Calculations on SrAl2Ge2 in P-3m1 with r²SCAN yield a percentage of solar radiation absorbed by an opaque slab of 58 %, a daylight transmission at 10 nm thickness of 28 %, a bandwidth of hyperbolic dispersion of 0.00 eV and a mean interband ε″ (800–2500 nm) of 1.2.
Calculations on C15H12BrNO2S in P-1, triclinic with r2SCAN+rVV10 shifted to the HSE06 gap yield a calculated offset of the absorption onset above the band gap of 0.01 eV, a direct absorption onset at α = 10 μm⁻¹ of 2.97 eV, a direct absorption coefficient at 589 nm of 0.00 per μm and a limiting efficiency of a 0.5-micrometre-thick solar cell based on the direct absorption spectrum of 4.8 %.
Calculations on ZnHg3Rb2F12 in R-3m, rhombohedral with r²SCAN yield a ⟨q_Bader⟩(Rb) of 0.94 e, a ⟨q_Bader⟩(Hg) of 1.49 e, a ⟨q_Bader⟩(Zn) of 1.62 e and a ⟨q_Bader⟩(F) of -0.67 e.
With r²SCAN, we obtain for Hf4NbZn5 in P4/mmm an ωp of 1.94 eV, a root-mean-square Fermi velocity of 3.52 ×10⁵ m/s, a resistivity–mean free path product (ρλ) of 49.8 ×10⁻¹⁶ Ω m², a lowest free-carrier plasma energy of 1.89 eV, a maximum plasma energy ħω_p of 2.03 eV and a best-axis ρλ of 48.1 ×10⁻¹⁶ Ω m².
With r²SCAN, we obtain for RuCr2V in F-43m, cubic a C11 of 317 GPa, a C12 of 87.5 GPa and a C44 of 92.0 GPa.
With r2SCAN+rVV10, we obtain for K3As in P6_3/mmc, hexagonal a pressure coefficient of the band gap dE_g/dP of 88.9 meV/GPa, a calculated bandgap volume deformation potential αV of -1.38 eV, a calculated volume deformation potential of the minimum direct band gap of -1.72 eV and a K of 15.5 GPa.
With r²SCAN, we obtain for Ag5Y6Ge in Cmmm, orthorhombic an EFG tensor eigenvalue Vzz for Ge of -0.49 ×10²¹ V/m², an electric field gradient asymmetry η at the germanium nucleus of 0.18, an absolute value of the nuclear quadrupole coupling constant of germanium of 2.30 MHz and a highest nuclear quadrupole resonance frequency of germanium of 0.383 MHz.
With r²SCAN, we obtain for SrAgZnGe2 in I-4m2 an interband contribution to ε2 at 3 eV of 15 and an interband contribution to ε2 at 5 eV of 6.8.
Calculations on MgI2 in R-3m, rhombohedral with r2SCAN+rVV10 yield an EFG tensor eigenvalue Vzz for Mg of 0.00 ×10²¹ V/m², an EFG tensor eigenvalue Vzz for I of -4.48 ×10²¹ V/m², an electric field gradient asymmetry η at the iodine nucleus of 0.00, an absolute value of the nuclear quadrupole coupling constant of iodine of 74.5 MHz and a highest nuclear quadrupole resonance frequency of iodine of 22.4 MHz.
With r²SCAN, we obtain for In4Pd2La in Pnma, orthorhombic a distance between the nearest palladium and indium atoms of 2.73 Å and a distance between the nearest lanthanum and indium atoms of 3.27 Å.
With r2SCAN+U, we obtain for CrSrF5 in P2_1/c, monoclinic a calculated bandgap energy of 3.33 eV.
With r²SCAN, we obtain for Cr8Nb3Ta in P3m1, trigonal an electronic density of states N(EF) with SO coupling of 0.88 per eV per atom and an atomization energy per atom with SOC of 4.40 eV/atom.